Computed values

* 4H-SiC (P63mc), As on Si's site next to F on C's site, 4H polytype, charge +1, spin 1/2, on the hexagonal site of Si and the quasi-cubic site of C, about C1 symmetry, nucleus: Si with 4 C at 1.88 to 1.89 Å, 2.94 Å from the atom with the most spin: hybrid DFT (HSE06) (remark: the isotropic part lacks core polarization) ²⁹Si a<sub>iso</sub> -38.9 MHz, ²⁹Si anisotropic hyperfine parameter b (with A∥ = a + 2b) -2.12 MHz